Within PET-MAD-S 1.6 (machine-learned potential), ordered W0.5Mo0.5Se3 (No. 38) (remark: doubtful: it relaxed to a cell whose proportions differ from the given one's by over 8%; without LO-TO splitting) is found to have a highest Γ-point phonon frequency of 279 cm-1.